Simulation summary

Within r2SCAN, La3Cu2In3(100) surface [C2/m, monoclinic] is found to have a surface formation energy of 0.73 J m⁻².
D019 Ti3In was studied in PBEsol, where its volume per atom equals 17.5 Å^3/atom.